{"compound": "In1 La1 Sr1", "space_group": "P63/mmc", "method": "DFT (r2SCAN)", "a-axis lattice constant [Å]": 5.700, "lattice parameter c [Å]": 7.398, "volumetric mass density [g/cm3]": 5.447, "average nearest-neighbour interatomic distance [Å]": 3.427, "closest atom–atom distance [Å]": 3.291}